First-principles data

α-quartz SiO2(0001) with 9.7 geminal silanols per nm², etch step (*O)SiF3 + HF(g) → *OH + SiF4(g) (HF breaking the last Si-O back bond; once the site has reacted with 1 HF), 1.44 nm² cell
functional: HSE06-D3(BJ)//r²SCAN+rVV10
remark: r2SCAN+rVV10 missed its lab check on barriers; a higher saddle may lie on the way
activation barrier (from the adsorbed state): 1.52 eV
transition-state energy (relative to the separated reactants): 1.04 eV
reverse barrier (from the adsorbed products): 1.50 eV

H-covered Si(001)-2×1, reaction SiCl2(g) + H* → SiHCl2* (insertion in a surface bond) at a surface Ge atom next to Ge, 2.36 nm² cell
functional: RPBE//r²SCAN+rVV10
remark: not checked against measurements
activation barrier (from the adsorbed state): 0.54 eV
transition-state energy (relative to the separated reactants): 0.75 eV
reverse barrier: 1.97 eV
overall barrier (largest rise from any state to a later one): 0.75 eV

otherwise hydrogen-covered silicon (001)-(2×1) surface with SB steps in the rebonded configuration, reaction Si3H8(g) → Si3H7* + H* (dissociative adsorption) at two neighbouring rebonded atoms at a step's foot (bare Si and bare Si), 4.73 nm² surface cell
functional: r²SCAN+rVV10
remark: this method missed its lab check on barriers; no saddle was found
activation barrier (from the start of the path): 0.00 eV

β-Si₃N₄ (0001) surface with NH₂ and NH densities of 6.0 and 6.0 nm⁻², respectively, reaction N-SiCl3* + H → N-SiCl2* + HCl (ligand's removal by a hydrogen atom; following N-H* + SiCl4 → N-SiCl3* + HCl; the grafted Si is bonded to one NH of the surface), 1.50 nm² surface cell
functional: RPBE//r²SCAN+rVV10
remark: not checked against measurements; a lower path may exist
activation barrier (from the adsorbed state): 0.34 eV
transition-state energy (relative to the separated reactants): 0.44 eV
reverse barrier (from the adsorbed products): 0.61 eV
overall barrier (largest rise from any state to a later one, desorption included): 0.44 eV

hydroxylated monoclinic HfO₂(001) surface with a bridging OH density of 7.6 nm⁻², reaction O-H* + ZrCp(NMe2)3 → O-Zr(C5H5)(NMe2)2* + HNMe2 (first ligand exchange), 1.06 nm² surface cell
functional: rev-vdW-DF2//r²SCAN+rVV10
remark: r2SCAN+rVV10 missed its lab check on barriers; a lower path may exist; crowded by its periodic images
activation barrier (from the adsorbed state): 0.11 eV
transition-state energy (relative to the separated reactants): -0.79 eV
reverse barrier (from the adsorbed products): 0.59 eV

clean GaAs(001)-β2(2×4), reaction GaCl3(g) → GaCl2* + Cl* (dissociative adsorption; GaCl2 goes to the Ga atom and Cl to the As atom) at a threefold atom at the trench's edge and the dimer atom that it bears (bare Ga and bare As), 2.55 nm² cell
functional: ωB97M-V//r²SCAN+rVV10
remark: r2SCAN+rVV10 missed its lab check on barriers; one fragment hasn't reached its own site
activation barrier (from the adsorbed state): 1.99 eV
transition-state energy (relative to the separated reactants): 0.31 eV

hydrogen-terminated 4H-SiC(0001̄) surface, reaction NH3(g) + H* → NH2* + H2(g) (exchange with a surface group; the two bonds swap partners) at a surface C atom, 0.98 nm² surface cell
functional: r²SCAN+rVV10
remark: not checked against measurements
activation barrier (from the adsorbed state): 4.50 eV
transition-state energy (relative to the separated reactants): 4.37 eV
reverse barrier (from the adsorbed products): 3.17 eV
overall barrier (largest rise from any state to a later one, desorption included): 4.50 eV

NiAl (110), bare, reaction RuCp2 → Ru(C5H5)* + C5H5* (RuCp2 = bis(cyclopentadienyl)ruthenium), 0.92 nm² supercell
functional: rev-vdW-DF2//r²SCAN+rVV10
remark: r2SCAN+rVV10 missed its lab check on barriers; a higher saddle may lie on the way; a lower path may exist; other bonds change too; the saddle covers only part of the step
activation barrier (from the adsorbed state): 1.61 eV
transition-state energy (relative to the separated reactants): 1.03 eV

clean rutile TiO₂(110) surface, etch step *Ti + *OH + HCl(g) → *Ti-Cl + H2O(g) (HCl turning OH into H2O; once the site has reacted with 1 HCl), 1.15 nm² surface cell
functional: r²SCAN+rVV10
remark: not checked against measurements; no saddle was found; sensitive to the slab's thickness
activation barrier (from the start of the path): 0.00 eV

otherwise H-terminated diamond (111) surface, reaction C2H2(g) → C2H2* (addition to dangling bonds; one C atom bonds to each site) at two neighbouring top atoms (bare C and bare C), 0.88 nm² surface cell
functional: rev-vdW-DF2//r²SCAN+rVV10
remark: r2SCAN+rVV10 missed its lab check on barriers; a spin crossing wasn't calculated; its electronic state is in doubt
activation barrier (from the adsorbed state): -0.10 eV
reverse barrier: 4.20 eV
overall barrier (largest rise from any state to a later one): 0.00 eV

clean Si(001)-(2×1) surface, εxx = εyy = −3.0%, reaction S (adatom) + Si (top layer) → S (top layer) + Si (adatom) (an adatom's exchange into the top layer), 2.22 nm² surface cell
functional: HSE06-D3(BJ)//r²SCAN+rVV10
remark: not checked against measurements
activation barrier: 1.54 eV
reverse barrier: 0.69 eV
overall barrier (largest rise from any state to a later one): 1.54 eV

HfF₄(100) slab, ligand transfer F* + SOCl2 → Cl* + SOFCl, which hands Cl to a top Hf atom (originally bonded to 6 F), 1.52 nm² surface cell
functional: r²SCAN+rVV10
remark: this method missed its lab check on barriers; a higher saddle may lie on the way; a lower path may exist
activation barrier (from the adsorbed state): 1.22 eV
transition-state energy (relative to the separated reactants): 0.03 eV
reverse barrier (from the adsorbed products): 0.35 eV
overall barrier (largest rise from any state to a later one, desorption included): 1.38 eV

(0001)-oriented α-Al₂O₃ with a hydroxylated surface, 15.3 bridge-bonded OH per nm², reaction O-H* + (O)2AlEt* → (O)3Al* + C2H6 (later ligand exchange; following O-H* + AlEt3 → O-AlEt2* + C2H6 and then O-H* + O-AlEt2* → (O)2AlEt* + C2H6; the grafted Al is bonded to one Al, two O and one OH of the surface), 1.37 nm² surface cell
functional: r²SCAN+rVV10
remark: this method missed its lab check on barriers
activation barrier: 1.91 eV

W (110), bare, reaction SiMe2(NMe2)2 → C6H17N2Si* + H* (by C-H scission; SiMe2(NMe2)2 = bis(dimethylamino)dimethylsilane), 1.13 nm² supercell
functional: rev-vdW-DF2//r²SCAN+rVV10
remark: r2SCAN+rVV10 missed its lab check on barriers
activation barrier (from the adsorbed state): 0.23 eV
transition-state energy (relative to the separated reactants): -1.37 eV

Ru (0001), bare, reaction RuO4 → RuO3* + O* at a full inhibitor layer of methanesulfonic acid (bound by MeSO3H → CH3SO3* + ½ H2; 5.7 per nm²), less one molecule per cell,, 1.57 nm² supercell
functional: rev-vdW-DF2//r²SCAN+rVV10
remark: not checked against measurements; from a constrained structure, not a true saddle; its electronic state is in doubt; the inhibitors move aside, over an unknown barrier
activation barrier (from the adsorbed state): 0.88 eV

H-covered Ge(001)-2×1, strained by −3.0% in its plane, reaction H* + H* → H2(g) (recombinative desorption) at the two atoms of one dimer (Ge-H and Ge-H), 2.41 nm² cell
functional: rev-vdW-DF2//r²SCAN+rVV10
remark: r2SCAN+rVV10 missed its lab check on barriers
activation barrier: 1.93 eV
reverse barrier (from the adsorbed products): 1.05 eV

clean rutile SnO₂(110) surface, ligand transfer O* + SOCl2 → O-SOCl* + Cl*, which hands Cl to a top Sn atom (originally bonded to 5 O), 1.29 nm² surface cell
functional: HSE06-D3(BJ)//r²SCAN+rVV10
remark: not checked against measurements; a barrierless path may exist; a lower path may exist; sensitive to the slab's thickness
activation barrier (from the adsorbed state): 0.10 eV
transition-state energy (relative to the separated reactants): -0.91 eV
reverse barrier: 2.17 eV

clean Ge(001)-2×1, reaction C (adatom) + Ge (top layer) → C (top layer) + Ge (adatom) (an adatom's exchange into the top layer), 2.56 nm² cell
functional: RPBE//r²SCAN+rVV10
remark: not checked against measurements
activation barrier (from an intermediate): 0.03 eV
reverse barrier (from an intermediate): 1.00 eV
overall barrier (largest rise from any state to a later one): 0.18 eV